Computed values

MoO3 (molybdenum oxide), 2D sheet, in-plane ε_xx = ε_yy = +0.5%; HSE06@PBE; calculated band gap 3.31 eV